{"formula": "VPdS2", "sg": "P-6m2", "xc": "DFT-PBEsol", "lowest zone-center optical phonon frequency (negative if imaginary) [cm-1]": 105.3}
{"formula": "Ga2AgRh2(100)", "sg": "P4/mbm", "case": "3.5 Å thin film", "xc": "DFT-r2SCAN", "work function [eV]": 4.2}
{"formula": "AlBP2(100)", "sg": "Pmn2_1", "case": "15.5 Å thin film", "xc": "HISS", "calculated E_gap [eV]": 2.2}
{"formula": "YSc2PtGa3Ge2", "sg": "Amm2", "case": "neutral H interstitial, 36-atom cell", "xc": "DFT-r2SCAN", "displacement d_max of the most displaced host atom [Å]": 0.098}
{"formula": "AgMo5", "sg": "C2/m", "xc": "HISS", "average DOS within approximately ±0.2 eV of the Fermi level [states/eV per atom]": 0.399}
{"formula": "AlInScN3", "sg": "P3m1", "case": "neutral Al-site vacancy (V_Al) (site 1 of 2), supercell of 36 atoms", "xc": "DFT (LDA)", "remark": "doubtful: the moment doesn't fit the electron count, so bands are partly filled on this k-mesh", "cell spin magnetic moment [μB]": 1.555, "maximum atom-resolved spin moment [μB]": 0.210}
{"formula": "SnZnCa(001)", "sg": "Pnma", "case": "7.9 Å thin film", "xc": "DFT-r2SCAN", "calculated E_gap [eV]": 0.0}
{"formula": "Ir2La5O12", "sg": "C2/m", "case": "Ru incorporated on the Ir sublattice (Ru_Ir), 1 of 4 replaced", "xc": "DFT-PBEsol", "average DOS within approximately ±0.4 eV of the Fermi level [states/eV per atom]": 0.325, "spin polarization near the Fermi level [%]": 5.98, "cell spin magnetic moment [μB]": 0.389, "maximum atom-resolved spin moment [μB]": 0.701}